At the ωB97M-V//r2SCAN+rVV10 level, the ligand transfer O* + COCl2 → O-COCl* + Cl*, which hands Cl to a top Hf atom (originally bonded to 6 O) on clean (-111) facet of m-HfO2 (in-plane supercell area: 1.31 nm2) (remark: not checked against measurements) shows an E_ads before reaction (negative = bound) of -0.95 eV, a reaction energy from the separated reactants to the product of -3.09 eV and an E_rxn at the lowest-energy site found, separated reactants → product of -3.31 eV.
At the DD-r2SCAN level, Ag on Ge's site in diamond-cubic Ge (space group Fd-3m) (in its lowest form at each charge) (remark: the spin is unsure) shows a lowest principal value of the force dipole tensor at defect charge q = +1, Fermi level at the top of the valence band (positive when it dilates the crystal) of -1.5 eV, an intermediate principal value of the elastic dipole tensor (positive = expansive) for charge state +1, Fermi level at the VBM of -1.5 eV and a largest principal value of the elastic dipole tensor in charge state +1 with the Fermi level at the VBM (positive for lattice expansion) of 10.4 eV.